r²SCAN+rVV10 predicts that monoclinic CdSbAt [P2_1/m] has a second-order elastic constant C46 of -0.9 GPa.
r²SCAN+U predicts that MnSnF6 [Fm-3m] has a formation energy from the elements of -2.84 eV atom⁻¹.
DFT-r2SCAN gives CaPt4Si12 [Im-3] a formation energy from the elements of -0.37 eV atom⁻¹.
r²SCAN+rVV10 predicts that monoclinic RbK2PaI8 [P2/m] has a nearest-neighbour Pa–I distance of 2.94 Å, a nearest-neighbour K–I distance of 3.34 Å and a nearest-neighbour Rb–I distance of 3.63 Å.
DFT-r2SCAN gives monoclinic Li3Sc2NpS6 [C2/m] a formation energy from the elements of -1.97 eV atom⁻¹.
DFT-r2SCAN predicts that triclinic Zn2P4O12·8H2O [P-1] has a second-order elastic constant C24 of 0.5 GPa, a second-order elastic constant C25 of 4.9 GPa, a second-order elastic constant C26 of -6.5 GPa, a second-order elastic constant C34 of 8.5 GPa, a second-order elastic constant C35 of 5.4 GPa and a second-order elastic constant C36 of 1.3 GPa.
DFT-r2SCAN predicts that Ti4Zn5Ga [C2/m] has a magnetic moment per atom of 0.00 μB/atom.
DFT-r2SCAN predicts that tetragonal BaZr2As2O [P4/mmm] has an average Bader volume per Ba atom of 28.9 Å^3, an average Bader volume per Zr atom of 14.1 Å^3, an average Bader volume per As atom of 34.2 Å^3 and an average Bader volume per O atom of 13.1 Å^3.